Computed values

PrAlO3 (space group R-3c) by HSE06 hybrid DFT (remark: 4f levels left out) => calculated bandgap energy 5.45 eV
Ca3NiSn3 (space group C2/m) by DFT-LDA => crystal density 5.21 g/cm3, decomposition energy (negative if stable) 0 meV atom⁻¹, electronic density of states at the Fermi level N(EF) 0.39 per eV per atom
YCu4Zn2 (space group I4/mmm), (312) surface by r2SCAN meta-GGA => E_surf 1.50 J m-2
Ga2Te2S (space group Cc) by AMSET without the carriers' screening of phonons (r²SCAN's bands fitted to HSE06's, with spin-orbit coupling) => μp at 600 K from AMSET 16 cm2/V·s, peak thermoelectric power factor (PF) for holes calculated with AMSET at 600 K 9.1 μW/(cm K²), AMSET-predicted Seebeck coefficient α at nh = 10¹⁹ cm⁻³ and T = 600 K 379 μV K⁻¹, peak p-type ZT at 600 K with an assumed lattice thermal conductivity 0.38, hole drift mobility along the second-best axis at T = 600 K from AMSET 14 cm2/V·s, 1/τ_POP (holes, pure crystal, 600 K) 142.2 per ps
Sr2MgWO6 (space group C2/m) by r2SCAN meta-GGA => V/N 12.4 A^3/atom
Li2MgZrO4 (space group I-4m2) by G0W0 from r²SCAN, with spin-orbit coupling where it matters, at 300 K => valence-band density of states mass from G₀W₀ 3.39 m_0
cubic antiperovskite Mg3AsN by HSEsol => total magnetic moment per atom 0.00 Bohr magnetons per atom
CrTiSbO6 (space group P42nm) by r²SCAN+U => crystal density 5.47 g/cm3, decomposition energy (negative if stable) 2 meV atom⁻¹
YAuZn11 (space group C2/m) by r2SCAN meta-GGA => calculated bandgap energy 0.00 eV
Ta3Be2 (space group P4/mbm), (310) surface plane by r2SCAN meta-GGA => E_surf 2.98 J m-2
Zn2Sn2Sb3P (space group C2) by phonons at Γ and the response to a field (r²SCAN+rVV10) => static relative permittivity supplied to AMSET 17.6, effective PO phonon energy ħω_PO 26 meV
MnTi2O2(PO4)2 (space group P21/c) by r²SCAN+U => r2SCAN+U BTE phonon MFP at 50% thermal conductivity accumulation at 300 K 25.7 nm, four-phonon contribution to the total scattering rate of heat-carrying phonons at 300 K (BTE, r2SCAN+U) 8.9 %